Computed values

Q: What does PBE0-D3(BJ) on r2SCAN+rVV10 geometries give for the reaction Si-O + CH3OH → Si-OCH3 + H-O of one molecule with one Si-O bond in porous OSG low-k dielectric (SiCOH) with Si:CH3 = 3:2 (represented by Si₂₇C₁₈O₄₅H₅₄) (for the bond with the lowest-lying transition state identified) (remark: barely checked against measurements; the glass is a bond-switching model; probably about 0.2 eV too low, to judge by coupled cluster on molecules)?
A: The activation barrier (from the molecule's lowest state beside the bond) is 1.11 eV.

Q: What does rev-vdW-DF2//r2SCAN+rVV10 give for the reaction Ta-O-H* + InMe3 → Ta-O-InMe2* + CH4 (next cycle's ligand exchange; following O-H* + TaCl5 → O-TaCl4* + HCl and then O-TaCl4* + H2O → O-TaCl3(OH)* + HCl and then O-TaCl3(OH)* + H2O → O-TaCl2(OH)2* + HCl and then O-TaCl2(OH)2* + H2O → O-TaCl(OH)3* + HCl and then O-TaCl(OH)3* + H2O → O-Ta(OH)4* + HCl; the grafted Ta is bonded to one O and one OH of the surface) on α-cristobalite SiO₂(101) slab with 4.9 single Si–OH groups per square nanometer of surface (1.63 nm² supercell) (remark: r2SCAN+rVV10 missed its lab check on barriers)?
A: The activation barrier (from the adsorbed state) is 0.25 eV, the transition-state energy (relative to the separated reactants) is -0.63 eV and the reverse barrier (from the adsorbed products) is 1.44 eV.

Q: What does HSE06-D3(BJ)//r2SCAN+rVV10 with a ωB97M-V cluster correction give for the reaction GeH3SiH3(g) → GeH2SiH3* + H* (dissociative adsorption) at two bonded surface atoms (bare Ge and bare Ge) on otherwise H-terminated Ge(110) (1.36 nm² surface cell) (remark: r2SCAN+rVV10 missed its lab check on barriers)?
A: The activation barrier (from the adsorbed state) is 0.84 eV, the transition-state energy (relative to the separated reactants) is 0.30 eV, the reverse barrier is 2.27 eV and the overall barrier (largest rise from any state to a later one) is 0.84 eV.

Q: What does ωB97M-V//r2SCAN+rVV10 give for the reaction Cr(CO)6 → Cr(CO)5* + CO (neutral ligand's displacement) on β-phase Si₃N₄(0001) with surface group densities of 6.0 nm⁻² (NH₂) and 6.0 nm⁻² (NH) (1.50 nm² surface cell) (remark: not checked against measurements)?
A: The activation barrier (from the adsorbed state) is 1.51 eV, the transition-state energy (relative to the separated reactants) is 1.05 eV, the reverse barrier (from the adsorbed products) is 0.92 eV and the overall barrier (largest rise from any state to a later one, desorption included) is 1.51 eV.

Task: estimate the HSE06-D3(BJ)//r2SCAN+rVV10 result for the etch step (*Si)2(*SiH)Si• + CF4(g) → (*Si)2(*SiH)SiF + CF3(g) (the dangling bond taking F from CF4) on (2×1)-reconstructed Si(100) surface with each dimer atom capped by a single H (1.18 nm² surface cell) (remark: this method missed its lab check on barriers; semilocal DFT tends to lower or remove radicals' barriers).
Answer: activation barrier (from the adsorbed state) 1.57 eV, transition-state energy (relative to the separated reactants) 1.43 eV, reverse barrier (from the adsorbed products) 1.71 eV and overall barrier (largest rise from any state to a later one, desorption included) 1.57 eV

Task: estimate the r2SCAN+rVV10 result for the reaction O-H* + Si2Cl6 → O-Si(SiCl3)Cl2* + HCl (first ligand exchange; SiCl3 = trichlorosilyl) on OH-terminated amorphous HfO₂ (6.7 OH nm⁻²) (1.19 nm² supercell) (remark: this method missed its lab check on barriers; a lower path may exist; one patch of a glass that a learned potential made; other bonds change too; the saddle covers only part of the step).
Answer: activation barrier (from the adsorbed state) 0.73 eV, transition-state energy (relative to the separated reactants) -1.02 eV, reverse barrier (from an intermediate) 0.19 eV and overall barrier (largest rise from any state to a later one, desorption included) 0.83 eV

Task: estimate the r2SCAN+rVV10 result for the reaction Y-O + NH3 → Y-NH2 + H-O of one molecule with one Y-O bond in amorphous Y2O3 (at one 2.16 Å bond picked as typical, with the attacked Y bonded to 6 O, and the leaving O to 4 Y at angles of 87°, 100° and 105° to the bond) (remark: barely checked against measurements; a learned potential made the glass; other bonds change too; probably about 0.2 eV too low, to judge by coupled cluster on molecules; the search is unsure in glasses with a metal; next to no barrier is left with zero-point energy; the attacked bond doesn't fully break).
Answer: activation barrier (from the molecule's lowest state beside the bond) 0.05 eV

Q: What does HSE06-D3(BJ)//r2SCAN+rVV10 with a ωB97M-V cluster correction give for the etch step (*Si)Si(OH)3 + H2O(g) → *SiH + Si(OH)4(g) (H2O breaking the last Si-Si back bond; once the site has reacted with 2 H2O) on Si0.5Ge0.5(100)-(2×1), with one H on each dimer atom (at the Si that starts bonded to O at 1.63, O at 1.64, O at 1.64 and Si at 2.35 Å, whose 2.35 Å bond breaks, 1.22 nm² cell) (remark: r2SCAN+rVV10 missed its lab check on barriers; one random arrangement of the alloy)?
A: The activation barrier (from the adsorbed state) is 1.29 eV and the transition-state energy (relative to the separated reactants) is 0.89 eV.

Task: estimate the rev-vdW-DF2//r2SCAN+rVV10 result for the etch step CHF3(g) → CHF2 (on 1 As) + F (on 1 Ga) (CHF3 breaking its C-F bond) on adsorbate-free In₀.₅Ga₀.₅As(110) (1.46 nm² surface cell) (remark: not checked against measurements; the alloy is an ordered stand-in).
Answer: activation barrier (from the adsorbed state) 1.15 eV, transition-state energy (relative to the separated reactants) 0.92 eV, reverse barrier 1.58 eV and overall barrier (largest rise from any state to a later one) 1.15 eV

Task: estimate the r2SCAN+rVV10 result for the ligand transfer F* + Zn(C2H5)2 → C2H5* + ZnF(C2H5), which hands C2H5 to a top Al atom (originally bonded to 2 O and 2 F) on α-Al₂O₃(0001) slab with a fluorinated surface holding 10.2 F per nm² (1.37 nm² surface cell) (remark: this method missed its lab check on barriers; the starting site has a lower form).
Answer: activation barrier (from the adsorbed state) 0.06 eV, transition-state energy (relative to the separated reactants) -0.75 eV and reverse barrier (from the adsorbed products) 0.04 eV

Q: What does r2SCAN+rVV10 give for the reaction O-H* + MoO2Cl2 → O-MoO2Cl* + HCl (first ligand exchange) on hydroxylated m-ZrO₂(1̄11) with 2.3 terminal OH, 2.3 bridging OH and 2.3 H₂O per nm² (1.33 nm² supercell) (remark: this method missed its lab check on barriers; other bonds change too; the saddle covers only part of the step; the saddle may be that of another motion)?
A: The activation barrier (from the adsorbed state) is 0.73 eV, the transition-state energy (relative to the separated reactants) is -1.45 eV, the reverse barrier (from an intermediate) is 0.94 eV and the overall barrier (largest rise from any state to a later one, desorption included) is 1.05 eV.

Task: estimate the r2SCAN+rVV10 result for the reaction As(CH3)3(g) → As(CH3)2* + CH3* (dissociative adsorption) at the two atoms of one dimer (bare As and bare As) on bare c(4×4)β-reconstructed GaAs(001) surface (site: central dimer of a block, cell area: 1.28 nm²) (remark: this method missed its lab check on barriers; the saddle covers only part of the step; the saddle may be that of another motion).
Answer: activation barrier (from the adsorbed state) 2.63 eV and transition-state energy (relative to the separated reactants) 2.07 eV

Q: What does r2SCAN+rVV10 give for the reaction NH3(g) + CH3* → NH2* + CH4(g) (exchange with a surface group; the molecule's H atom bonds to the surface group's C atom, and the rest of the molecule stays on the surface) at a surface In atom next to N on otherwise clean GaN(10-10) (a neighbouring N bears H, 1.32 nm² cell) (remark: not checked against measurements)?
A: The activation barrier (from the adsorbed state) is 1.57 eV, the transition-state energy (relative to the separated reactants) is -0.07 eV and the reverse barrier (from the adsorbed products) is 0.92 eV.

Q: What does r2SCAN+rVV10 give for the reaction Se-Se + H2S → Se-SH + H-Se of one molecule with one Se-Se bond in amorphous GeSe2 (at the bond with the lowest transition state found) (remark: barely checked against measurements; a learned potential made the glass; probably about 0.2 eV too low, to judge by coupled cluster on molecules; a higher saddle may lie on the way)?
A: The activation barrier (from the molecule's lowest state beside the bond) is 1.20 eV.

Q: What does HSE06-D3(BJ)//r2SCAN+rVV10 with a ωB97M-V cluster correction give for the reaction GeCl4(g) → GeCl3* + Cl* (dissociative adsorption; GeCl3 goes to the Sn atom and Cl to the Ge atom) at neighbouring atoms of two dimers in one row (bare Ge and bare Sn) on hydrogen-passivated (2×1) reconstruction of the germanium (001) surface, outside the reaction site (2.56 nm² surface cell) (remark: r2SCAN+rVV10 missed its lab check on barriers; a lower path may exist)?
A: The activation barrier (from the adsorbed state) is 0.48 eV, the transition-state energy (relative to the separated reactants) is -0.14 eV, the reverse barrier is 2.46 eV and the overall barrier (largest rise from any state to a later one) is 0.48 eV.

Task: estimate the HSE06-D3(BJ)//r2SCAN+rVV10 result for the ligand transfer F* + AlCl(CH3)2 → Cl* + AlF(CH3)2, which hands Cl to a top In atom (originally bonded to 3 O and 3 F) on fluorinated bixbyite In₂O₃(111) with 3.4 F/nm² (1.78 nm² surface cell) (remark: r2SCAN+rVV10 missed its lab check on barriers; a higher saddle may lie on the way; a lower path may exist; the reagent may bind far more strongly at the surface's O; the saddle may be that of another motion).
Answer: activation barrier (from the adsorbed state) 1.37 eV

Task: estimate the RPBE//r2SCAN+rVV10 result for the reaction In (second layer) + Ge (top layer) → In (top layer) + Ge (second layer) (direct exchange between the top two layers; the two bonded atoms swap places directly, with no adatom or vacancy to help) on clean Ge(001)-2x1 (2.56 nm² surface cell) (remark: not checked against measurements; the reference surface relaxed to a lower form).
Answer: activation barrier 0.39 eV